Crystal & Space group & System & Method & Remark & Result \\
\hline
GeSiS$_2$Se$_2$ & P1 & ordered P1 structure with 67% unlike-atom pairs & optB88-vdW & doubtful: it includes the strain energy of another functional's geometry & ΔE relative to the C2 ordered structure (67% unlike pairs) 1.002 meV/atom \\
HfNi$_3$Si$_3$Ge & Pm & - & PET-OMat-S (machine-learned potential) & - & B$_0$ 140 GPa \\